Task: estimate the DD-PBE0 on HSE06 geometries result for the point defect Au<sub>Ge</sub> in diamond-cubic Ge (at the measured lattice, charge -2, spin 1/2, about Cs symmetry, nucleus: Ge with 3 Ge at 2.43 to 2.46 Å and 1 Au at 2.45 Å, with the most spin) (remark: sensitive to the k-mesh; rough, as it's sensitive to the k-mesh; the isotropic part lacks core polarization).
Answer: a<sub>iso</sub>(⁷³Ge) -75.9 MHz and anisotropic ⁷³Ge hyperfine coupling constant b (A∥ = a + 2b) -8.25 MHz

Task: estimate the DD-PBE0 on HSE06 geometries result for the point defect Ag<sub>Si</sub> in zinc-blende Si<sub>0.5</sub>Ge<sub>0.5</sub> (an ordered alloy, charge +1, spin 1, about Cs symmetry, nucleus: Ge with 3 Si at 2.37 to 2.40 Å and 1 Ag at 2.53 Å, 4.16 Å from the atom with the most spin, mean of 2 alike) (remark: the isotropic part lacks core polarization).
Answer: a<sub>iso</sub>(⁷³Ge) -14.4 MHz and anisotropic ⁷³Ge hyperfine coupling constant b (A∥ = a + 2b) -5.77 MHz